Calculated properties

Q: What does rVV10 give for a P_S center (site 1 of 6) in WVS3Se (P3m1, no. 156) (1 in 18)?
A: The density of electronic states g(E) within roughly 0.4 eV on either side of the Fermi level is 0.355 states/eV per atom, the spin polarization ratio near the Fermi energy is -26.11 %, the cell spin magnetic moment is 5.13 μ_B and the maximum local spin moment is 0.803 μ_B.

Q: What does SG4 give for Zn substituting for Cu in Au5Cu2InSn8 (P-1) (1 in 4)?
A: The density of electronic states g(E) within roughly 0.4 eV on either side of the Fermi level is 0.386 states/eV per atom.

Task: estimate the N12 result for Ag substituting for In in Rh3In3Ga (R-3m) (8.33% Ag).
Answer: density of electronic states g(E) within roughly 0.4 eV on either side of the Fermi level 0.489 states/eV per atom

Q: What does HSE06 give for a neutral Cu-on-Si antisite in LuCu2Si2 (I4/mmm) (25-atom cell)?
A: The density of electronic states g(E) within roughly 0.4 eV on either side of the Fermi level is 0.230 states/eV per atom.

Task: estimate the r2SCAN+SOC result for Pb substituting for In (14-fold site) in SrSc2In3 (P4/mmm) (1 in 12).
Answer: density of electronic states g(E) within roughly 0.4 eV on either side of the Fermi level 0.694 states/eV per atom

Task: estimate the PBEsol result for Lu5Si3 (P63/mcm, no. 193).
Answer: density of electronic states g(E) within roughly 0.4 eV on either side of the Fermi level 0.548 states/eV per atom

Task: estimate the LAK result for AuInSn (F-43m) (remark: doubtful).
Answer: density of electronic states g(E) within roughly 0.4 eV on either side of the Fermi level 0.273 states/eV per atom

Q: What does rev-vdW-DF2 give for a neutral Zr-on-Ir antisite in Zr4IrGa (I422) (24-atom cell)?
A: The density of electronic states g(E) within roughly 0.4 eV on either side of the Fermi level is 1.069 states/eV per atom.

Q: What does v2-sregTM give for Pb substituting for Pd (site 1 of 2) in Fe5PtPd2Ni2 (P4mm) (25% Pb)?
A: The density of electronic states g(E) within roughly 0.4 eV on either side of the Fermi level is 0.758 states/eV per atom, the spin polarization ratio near the Fermi energy is -57.58 %, the cell spin magnetic moment is 32.68 μ_B and the maximum local spin moment is 2.974 μ_B.

Q: What does PBEsol give for a neutral Vac_Fe center (8-fold site) in V4CrFe3 (P4/mmm, no. 123) (32-atom cell)?
A: The density of electronic states g(E) within roughly 0.4 eV on either side of the Fermi level is 1.145 states/eV per atom, the spin polarization ratio near the Fermi energy is 13.46 % and the maximum local spin moment is 0.668 μ_B.

Task: estimate the r2SCAN result for a Pt_Cu center in YbPdCu4 (F-43m, no. 216) (1 in 16) (remark: doubtful).
Answer: density of electronic states g(E) within roughly 0.4 eV on either side of the Fermi level 2.377 states/eV per atom

Q: What does HSE12 give for a neutral V_Sn center (site 1 of 2) in Ti12InSn3 (Pmmm, no. 47) (32-atom cell)?
A: The density of electronic states g(E) within roughly 0.4 eV on either side of the Fermi level is 1.017 states/eV per atom.

Q: What does r2SCAN give for a neutral V_Pt center (site 5 of 5) in MgHfPt14 (P4/mmm, no. 123) (32-atom cell)?
A: The density of electronic states g(E) within roughly 0.4 eV on either side of the Fermi level is 0.975 states/eV per atom.

Q: What does PBEsol give for a Be_Cu center (site 1 of 2) in famatinite-type Cu3AsSe4 (1 in 12)?
A: The density of electronic states g(E) within roughly 0.4 eV on either side of the Fermi level is 0.404 states/eV per atom.

Q: What does HISS give for a Zn_Pt center in L12-ordered Fe3Pt (11.1% Zn) (remark: doubtful: the cells may be in different spin or electronic states, so their differences needn't come from the stated change)?
A: The density of electronic states g(E) within roughly 0.4 eV on either side of the Fermi level is 0.310 states/eV per atom, the spin polarization ratio near the Fermi energy is -49.84 %, the cell spin magnetic moment is 87.58 μ_B and the maximum local spin moment is 3.335 μ_B.

Q: What does rev-vdW-DF2 give for Ca4PdIn (C2/c, no. 15)?
A: The density of electronic states g(E) within roughly 0.4 eV on either side of the Fermi level is 0.690 states/eV per atom.

Task: estimate the r2SCAN+D3(BJ)-ATM result for WMo2Ge3Si3 (Cm, no. 8).
Answer: density of electronic states g(E) within roughly 0.4 eV on either side of the Fermi level 0.136 states/eV per atom

Q: What does BEEF-vdW give for Y2PtCu4Ga3 (P-4m2)?
A: The density of electronic states g(E) within roughly 0.4 eV on either side of the Fermi level is 0.545 states/eV per atom.

Q: What does rVV10 give for a Sb_Se center in 1T-vanadium diselenide (P-3m1, no. 164) (1 in 18)?
A: The density of electronic states g(E) within roughly 0.4 eV on either side of the Fermi level is 0.692 states/eV per atom, the spin polarization ratio near the Fermi energy is 7.51 %, the cell spin magnetic moment is 5.182 μ_B and the maximum local spin moment is 1.086 μ_B.

Task: estimate the HSE06 result for NaIrPb2O6 (R3, no. 146).
Answer: density of electronic states g(E) within roughly 0.4 eV on either side of the Fermi level 0.313 states/eV per atom

Q: What does PBEsol give for a Br_Te center (next to 1 V and 2 Zr) in a sheet of ZrVTe4 (1 in 24)?
A: The density of electronic states g(E) within roughly 0.4 eV on either side of the Fermi level is 0.584 states/eV per atom, the spin polarization ratio near the Fermi energy is 35.48 % and the maximum local spin moment is 1.604 μ_B.

Task: estimate the BEEF-vdW result for a neutral V_In center in BaIn2Sb (P4mm, no. 99) (32-atom cell).
Answer: density of electronic states g(E) within roughly 0.4 eV on either side of the Fermi level 0.286 states/eV per atom

Q: What does r2SCAN+SOC give for D022 TaPd3?
A: The density of electronic states g(E) within roughly 0.4 eV on either side of the Fermi level is 0.362 states/eV per atom.

Task: estimate the r2SCAN result for BaRhB (P4/nmm, no. 129).
Answer: density of electronic states g(E) within roughly 0.4 eV on either side of the Fermi level 0.551 states/eV per atom

Q: What does HSE06 give for Pt substituting for Au (site 4 of 5) in MgAu14Al (P4/mmm) (1 in 28)?
A: The density of electronic states g(E) within roughly 0.4 eV on either side of the Fermi level is 0.275 states/eV per atom.

Task: estimate the r2SCAN+D3(BJ) result for Hf4S4Se3Te (P3m1, no. 156).
Answer: density of electronic states g(E) within roughly 0.4 eV on either side of the Fermi level 0.185 states/eV per atom

Q: What does HSE06 give for a neutral Nb_Ni center in NbNi2Si2 (I4/mmm, no. 139) (25-atom cell)?
A: The density of electronic states g(E) within roughly 0.4 eV on either side of the Fermi level is 0.301 states/eV per atom.

Task: estimate the HSE06 result for MgLa5Sc2 (I4mm, no. 107).
Answer: density of electronic states g(E) within roughly 0.4 eV on either side of the Fermi level 0.967 states/eV per atom

Task: estimate the PBEsol result for Sn2CdS3 (I4/mmm, no. 139).
Answer: density of electronic states g(E) within roughly 0.4 eV on either side of the Fermi level 0.101 states/eV per atom

Task: estimate the LDA result for a Ge_Si center in Zr5Si3 (P-31m, no. 162) (1 in 18).
Answer: density of electronic states g(E) within roughly 0.4 eV on either side of the Fermi level 0.535 states/eV per atom

Task: estimate the HSEsol result for SrRu2SiP (I4mm).
Answer: density of electronic states g(E) within roughly 0.4 eV on either side of the Fermi level 0.327 states/eV per atom

Q: What does r2SCAN give for a Ti_Hf center in HfNb3WC5 (R3m, no. 160) (1 in 4) (remark: doubtful: the cells may differ in a second way, such as a distortion that only some of them made, so their differences needn't come from the stated change)?
A: The density of electronic states g(E) within roughly 0.4 eV on either side of the Fermi level is 0.323 states/eV per atom.